{"compound": "baddeleyite (ZrO₂)", "system": "substitutional Mg impurity at the Zr site adjacent to a substitutional N impurity at the O site, charge +2, spin 1/2, on the O site with 3 Zr at a mean 2.09 Å, about C1 symmetry, nucleus: Zr with 6 O at 2.00 to 2.30 Å and 1 N at 2.63 Å, 2.63 Å from the atom with the most spin", "method": "HSE06", "⁹¹Zr nuclear quadrupole coupling constant (NQCC) [MHz]": 56.0, "asymmetry of the EFG tensor": 0.36, "site spin magnetisation (Voronoi-cell integration) [electrons]": 0.025, "p-orbital spin population in the atom's PAW sphere [electrons]": 0.001, "d-orbital spin population in the atom's PAW sphere [electrons]": 0.015, "atomic f spin population ρf (PAW sphere) [electrons]": 0.001}